Task: estimate the r2SCAN with HSE06 band edges result for Eu on Sr's site in Sr3GeO5 in P4/ncc (site 4c at 0.25 0.25 -0.01, in the growth that favours it most).
Answer: formation energy ΔEf with the Fermi level at the center of the bandgap 0.10 eV

Task: estimate the hybrid DFT (HSE06) result for triclinic nickel metavanadate (110) (O-terminated, with a half layer of O, O, V and V2O2 beneath, from the bulk band edges).
Answer: electron affinity 5.9 eV

Q: What does hybrid DFT (HSE06) give for an In substitutional on Cd (In_Cd) in ordered Cd0.5Zn0.5O in No. 33?
A: The charge-state transition level (+/0) referenced to the VBM is 1.58 eV and the charge-state transition level (+/0) under the CBM is 0.02 eV.

Task: estimate the r2SCAN+U result for FeIn(BO3)2 (10-14) in No. 148 (O-terminated, with O and FeInB2O2 beneath).
Answer: E_surf 0.9 J/m²

Q: What does hybrid DFT (HSE06) give for SrBiS2F (112) in No. 129 (terminated by S (out of SrS), with Bi, a half layer of F, S, Sr (out of SrS) and SrS beneath, from the bulk band edges)?
A: The ionization potential (IP) is 5.4 eV.

Task: estimate the hybrid DFT (HSE06) result for a Nb substitutional on Ti (Nb_Ti) in MgTi2O2(PO4)2 in No. 14.
Answer: charge-state transition level (+/0) referenced to the VBM 3.86 eV and charge-state transition level (+/0) under the CBM 1.20 eV

Task: estimate the DFT (r2SCAN) result for a self-trapped hole (STH) in ZnGaAlO4 in No. 74.
Answer: energy gain upon self-trapping 0.31 eV, Et − Ev 1.28 eV, lattice deformation energy 0.97 eV and hopping energy barrier E_hop 0.08 eV

Task: estimate the r2SCAN+rVV10 with HSE06 band edges result for antisite Pb on the S sublattice (Pb_S) in galena (lead sulfide) in No. 225 (remark: further charges may be stable).
Answer: ZPL (h⁺ capture at q = -1) 0.46 eV, relaxation energy for hole capture in charge state -1 0.36 eV, average phonon energy ⟨ħω⟩ for hole trapping at a defect of charge -1 17 meV, lower limit on the Huang–Rhys factor for hole capture by a center of charge -1 21.0 and classical NMP hole-capture barrier (initial charge state -1) 0.01 eV

Task: estimate the r2SCAN+rVV10 result for C12H8Cl2FeN4 (010) in No. 14 (Cl-terminated, with Fe beneath, from the bulk band edges).
Answer: ionization potential (IP) 5.7 eV

Q: What does DFT (r2SCAN) give for Ni8Ge (301) in No. 139 (Ni8Ge-terminated, with Ni8Ge beneath)?
A: The azimuthally averaged tensile surface stress is 2.5 N/m.

Task: estimate the DFT (r2SCAN) result for PbZr3O7 in P21/m.
Answer: calculated VBM–CBM gap 3.5 eV

Q: What does DFT (r2SCAN) give for NiRhF6 (0001) in No. 148 (terminated by a half layer of Ni, with 3 F beneath)?
A: The E_surf is 0.6 J/m².